Calculated properties

compound	symmetry	system	theory	remark	result
monoclinic HfO₂	P2₁/c	oxygen vacancy, charge -1, spin 1/2, on the O site with 4 Hf at a mean 2.20 Å, about C1 symmetry, nucleus: Hf with 7 O at 2.04 to 2.26 Å, 5.75 Å from the atom with the most spin	HSE06	-	N↑ − N↓ in the atom's Voronoi cell 0.012 electrons; s-orbital spin population in the atom's PAW sphere 0.001 electrons; d-projected spin magnetization within the atom's PAW sphere 0.011 electrons
diamond cubic Si	Fd-3m	interstitial Ru, charge -1, spin 1/2, about D2d symmetry, nucleus: Si with 4 Si at 2.31 to 2.35 Å, 4.75 Å from the atom with the most spin, mean of 4 alike	HSE06	-	N↑ − N↓ in the atom's Voronoi cell -0.001 electrons; s-orbital spin population in the atom's PAW sphere -0.001 electrons; local p-channel spin population (PAW-sphere projection) -0.001 electrons; d-projected spin magnetization within the atom's PAW sphere 0.001 electrons
monoclinic ZrO₂	P2₁/c	substitutional iron on the zirconium site, charge 0, spin 2, about C1 symmetry, nucleus: Fe with 6 O at 1.82 to 2.31 Å, part of the defect and with the most spin	r2SCAN on HSE06 geometries	the ground state is unsure	N↑ − N↓ in the atom's Voronoi cell 3.513 electrons
quartz (SiO₂)	P3₂21	defect pair of substitutional boron on the silicon site and substitutional boron on the silicon site, charge -1, spin 1/2, about C1 symmetry, nucleus: Si with 4 O at 1.60 to 1.63 Å, 3.81 Å from the atom with the most spin	DD-PBE0 on HSE06 geometries	-	N↑ − N↓ in the atom's Voronoi cell 0.001 electrons
4H-SiC	-	interstitial hydrogen, 4H polytype, charge 0, spin 1/2, about C3v symmetry, nucleus: Si with 4 C at 1.89 to 1.91 Å and 1 H at 1.94 Å, 1.94 Å from the atom with the most spin, mean of 3 alike	r2SCAN on HSE06 geometries	this charge is never the stable one	N↑ − N↓ in the atom's Voronoi cell 0.013 electrons
zinc-blende GaAs	-	arsenic vacancy, charge 0, spin 1/2, about Cs symmetry, nucleus: Ga with 3 As at 2.50 to 2.63 Å and 1 Ga at 2.90 Å, 3.59 Å from the atom with the most spin, mean of 2 alike	PBEsol on HSE06 geometries	this charge is never the stable one	N↑ − N↓ in the atom's Voronoi cell 0.046 electrons
zinc-blende Si₀.₅Ge₀.₅	F4̄3m	defect pair of interstitial fluorine and a germanium vacancy, an ordered alloy, charge -2, spin 1/2, about Cs symmetry, nucleus: Ge with 4 Si at 2.40 to 2.43 Å, 4.13 Å from the atom with the most spin, mean of 2 alike	r2SCAN on HSE06 geometries	-	N↑ − N↓ in the atom's Voronoi cell 0.026 electrons
C	Fd3̄m	defect pair of interstitial hydrogen and a vacancy, charge -2, spin 1/2, about Cs symmetry, nucleus: C with 4 C at 1.48 to 1.55 Å, 1.48 Å from the atom with the most spin, mean of 2 alike, the lower in isotropic coupling's size of 2 such	r2SCAN on HSE06 geometries	-	N↑ − N↓ in the atom's Voronoi cell -0.006 electrons
β-Si₃N₄	P6₃/m	substitutional titanium on the silicon site, charge -1, spin 1/2, about Cs symmetry, nucleus: Si with 4 N at 1.73 to 1.74 Å, 4.58 Å from the atom with the most spin	r2SCAN on HSE06 geometries	-	N↑ − N↓ in the atom's Voronoi cell 0.004 electrons
InGaZnO4	P2/m	interstitial N, Ga and Zn ordered in rows, charge +2, spin 1/2, about Cs symmetry, nucleus: Ga with 5 O at 1.83 to 2.09 Å, 2.47 Å from the atom with the most spin	PBEsol on HSE06 geometries	-	N↑ − N↓ in the atom's Voronoi cell 0.000 electrons
w-AlN	-	defect pair of a nitrogen interstitial and interstitial hydrogen, charge -1, spin 1/2, about Cs symmetry, nucleus: Al with 4 N at 1.76 to 1.92 Å, 1.76 Å from the atom with the most spin	PBEsol on HSE06 geometries	this charge is never the stable one	N↑ − N↓ in the atom's Voronoi cell 0.002 electrons
Si2N2O	Cmc21	F on O's site next to interstitial H, charge -1, spin 1/2, about Cs symmetry, nucleus: Si with 1 H at 1.76 Å, 3 N at 1.79 to 1.81 Å, 1 F at 1.90 Å and 1 Si at 2.47 Å, with the most spin, mean of 2 alike	HSE06	this charge is never the stable one	N↑ − N↓ in the atom's Voronoi cell 0.243 electrons; s-orbital spin population in the atom's PAW sphere 0.030 electrons; local p-channel spin population (PAW-sphere projection) 0.057 electrons; d-projected spin magnetization within the atom's PAW sphere 0.028 electrons